calcium- and tungsten-codoped HfO2, space group Pbcn (No. 60), cation-site fractions 3.12% Ca and 3.12% W, zero external stress, random alloy modelled by one Hf30CaWO64 SQS; r2SCAN+rVV10 (remark: not checked against measurements); shortest lattice parameter of the pseudocubic cell 4.904 Å; length of the middle pseudocubic axis 5.209 Å; longest pseudocubic lattice constant 5.719 Å
amorphous 1:1:2 indium-gallium-zinc oxide, In atom (bonded to 5 O; 3.81 Å from the defect) at an O vacancy (charge +2; the missing O was bonded to 1 Ga and 3 Zn; nearest metals Zn at 2.1 Å, Zn at 2.3 Å, Ga at 2.9 Å, Zn at 2.9 Å and Zn at 3.4 Å); DFT (r2SCAN) (remark: such values missed their lab check, which had only other elements; a learned potential made the glass); ¹¹⁵In quadrupole coupling C_Q (eQV_zz/h) 197 MHz; quadrupolar asymmetry 0.78
a-GaZnO (Ga:Zn = 1:1), O atom (bonded to 2 Ga and 1 Zn; 3.72 Å from the defect) at an O vacancy with one H 2.8 Å away (charge -1; as H on metal; the missing O was bonded to 2 Ga and 1 Zn; the metals nearest to the vacant site are Ga at 1.5 Å, Zn at 1.9 Å, Ga at 2.1 Å, Zn at 3.3 Å and Ga at 3.4 Å); DFT (r2SCAN) (remark: such values missed their lab check; a learned potential made the glass; metals trap two of the electrons); ¹⁷O quadrupolar coupling constant C_Q 3.78 MHz; quadrupolar asymmetry 0.85
gas-phase oxidative addition Ir(hfac)(CO)2 + N2H4 → Ir(hfac)(NH2)2(CO)2, hfac: hexafluoroacetylacetonate; PW6B95-D3(BJ)//ωB97X-D3(BJ) (remark: the same calculation in ωB97M-V missed its lab check on transition metals' reaction enthalpies); ΔH_rxn at 298 K -23.0 kJ mol⁻¹
wurtzite ZnO (P63mc), Al on Zn's site next to Cu on Zn's site, charge +1, spin 1/2, about Cs symmetry, nucleus: O with 1 Cu at 1.92 Å and 3 Zn at 1.99 Å, 1.92 Å from the atom with the most spin; r2SCAN on HSE06 geometries (remark: in a test radical the isotropic part was over 25% off the all-electron value); ¹⁷O isotropic hyperfine coupling constant -40.5 MHz; ¹⁷O anisotropic hfi parameter (A∥ − a)/2 -19.6 MHz
sphalerite-type AlN with Mg and W occupying 12.5% and 4.17% of the cation sublattice, respectively, zero external stress, random alloy modelled by one Al40Mg6W2N48 SQS; DFT (r2SCAN) (remark: the same calculation in HSE06 missed its lab check); calculated E_gap (counting any defect levels) 1.3 eV
dissociation of adsorbed CH3CH2I into adsorbed C2H5 and I on CH2CHCH2-precovered Rh(111) (3.0 CH2CHCH2 per nm²), in-plane cell area 1.01 nm²; harmonic transition-state theory on RPBE//rev-vdW-DF2 (remark: the reactant is unbound in this method, so this means little); log10(kf/s⁻¹) at 200 °C 3.5; log10(kf/s⁻¹) at 300 °C 5.0; log10(kf/s⁻¹) at 400 °C 6.0
Pr-substituted m-phase Hf0.5Zr0.5O2 (P21/c) with a Pr cation fraction of 18.8% and a compensating O-vacancy fraction of 4.69%, zero external stress, random alloy modelled by one Hf13Zr13Pr6O61 SQS; DFT-LDA (remark: not checked against measurements); ⟨ε∞⟩ 4.96